DFT results

The reaction SiCl4(g) → SiCl3* + Cl* (dissociative adsorption; the two halves go to neighbouring atoms of two dimers in one row) at whichever two nearby dimer atoms give the lowest path (bare Ge and bare Ge) on clean Ge(001)-(2×1) (A = 2.56 nm² per surface cell) was studied in r2SCAN+rVV10, where its d(Si-Ge) of the new bond, product equals 2.36 Å and its d(Cl-Ge) of the new bond, product equals 2.21 Å.